First-principles data

Calculations on neutral interstitial N in 3C-aluminum nitride (54-atom cell, Al-rich) with LDA (remark: doubtful: it includes the strain energy of another functional's geometry) yield an E_form of 7.6 eV.
Calculations on a neutral missing Si atom (site 8 of 9) in CGe₂Si₉ (P3m1, No. 156) (48-atom cell, from the pure elements) with PBEsol yield an E_form of 1.7 eV.
Calculations on a neutral Cu vacancy in Cu2O (Pn-3m) (24-atom cell, O-rich) with PBE+D3(BJ) (remark: doubtful: it includes the strain energy of another functional's geometry) yield an E_form of -0.3 eV.
Calculations on a neutral O vacancy (4-fold site) in HfZr2SiO8 (I-4) (24-atom cell, from the pure elements) with SevenNet-l3i5 (machine-learned potential) yield an E_form of 5.8 eV.
With PBE, we obtain for neutral interstitial Li in wurtzite gallium phosphide (P6₃mc, No. 186) (36-atom cell, Ga-rich) (remark: doubtful) an E_form of 0.5 eV.
With AM05, we obtain for a neutral missing Si atom in zinc-blende GeSi (F-43m, No. 216) (54-atom cell, Si-rich) (remark: doubtful: it includes the strain energy of another functional's geometry) an E_form of 2.1 eV.
Calculations on a neutral O vacancy (site 1 of 3) in Ba3Zr2O7 (I4/mmm) (24-atom cell, from the pure elements) with PBE (remark: doubtful: it includes the strain energy of another functional's geometry) yield an E_form of 6.4 eV.
Calculations on a neutral missing In atom (site 2 of 3) in GaIn₃S₂Se₂ (P3m1, No. 156) (under +1.5% of biaxial strain in the (0001) plane, 32-atom cell, from the pure elements) with MACE-MPA-0 (machine-learned potential) (remark: doubtful: it includes the strain energy of another functional's geometry) yield an E_form of 1.5 eV.
Calculations on a neutral missing Sb atom (site 2 of 6) in AlGaSb₂ (P3m1, No. 156) (36-atom cell, from the pure elements) with PBEsol yield an E_form of 2.6 eV.
With PBE, we obtain for a neutral O vacancy (site 4 of 4) in Re2MoO9 (Cmmm) (24-atom cell, from the pure elements) (remark: doubtful) an E_form of 3.2 eV.
With SevenNet-0 (machine-learned potential), we obtain for neutral interstitial H in copper (Cu) (27-atom cell, from the pure elements) an E_form of 0.4 eV.
With PET-MAD-S 1.6 (machine-learned potential), we obtain for a neutral Zn antisite on the Hf site in C15 HfZn₂ (Fd-3m, No. 227) (24-atom cell, Hf-rich) an E_form of 0.9 eV.
Calculations on a neutral missing In atom (site 4 of 4) in As₃In₄P (Cmm2, No. 35) (32-atom cell, from the pure elements) with r2SCAN+D3(BJ) (remark: doubtful: it includes the strain energy of another functional's geometry) yield an E_form of 4.6 eV.
Calculations on a neutral Al antisite on the vanadium site in Al₆VZr (P4/mmm, No. 123) (32-atom cell, from the pure elements) with PBE (remark: doubtful: it includes the strain energy of another functional's geometry) yield an E_form of 0.9 eV.
Calculations on neutral interstitial P in AsGa₄P₃ (Amm2, No. 38) (32-atom cell, from the pure elements) with r²SCAN yield an E_form of 3.9 eV.
With PBE, we obtain for a neutral Y interstitial in YNbO4 (P21) (24-atom cell, from the pure elements) an E_form of 2.5 eV.
With WC, we obtain for a neutral missing Si atom (site 3 of 3) in Ge₂SiSn (P1, No. 1) (24-atom cell, from the pure elements) (remark: doubtful: it includes the strain energy of another functional's geometry) an E_form of 0.6 eV.
Calculations on a neutral Au-on-Li antisite (next to 4 Au and 4 Li) in Li3Au (Fm-3m) (32-atom cell, Au-rich) with PET-OMat-S (machine-learned potential) yield an E_form of -1.2 eV.
With PBE, we obtain for a neutral Co-on-Sb antisite in CoSb3 (Im-3) (32-atom cell, Co-rich) an E_form of 2.6 eV.
Calculations on a neutral missing C atom in 2H-silicon carbide (under +1.5% of biaxial strain in the (0001) plane, 36-atom cell, C-rich) with PBE+D4 (remark: doubtful: it includes the strain energy of another functional's geometry) yield an E_form of 5.0 eV.
Calculations on a neutral Pt antisite on the Sn site in PtS₇SeSn₃ (R3m, No. 160) (24-atom cell, from the pure elements) with PET-MAD-S 1.6 (machine-learned potential) yield an E_form of 0.0 eV.
With PBE, we obtain for a neutral Sn antisite on the Te site (site 1 of 3) in PtS₂SnTe₂ (Cm, No. 8) (24-atom cell, from the pure elements) (remark: doubtful: it includes the strain energy of another functional's geometry) an E_form of 0.2 eV.
Calculations on a neutral missing Sr atom (17-fold site) in Sb₄Sr₃Zn₄ (C2/m, No. 12) (33-atom cell, from the pure elements) with PET-OMAD-S (machine-learned potential) yield an E_form of 2.0 eV.
With PBEsol, we obtain for a neutral Si antisite on the Ge site in Ge₂N₈Si₃Sn (C2, No. 5) (28-atom cell, from the pure elements) an E_form of -2.3 eV.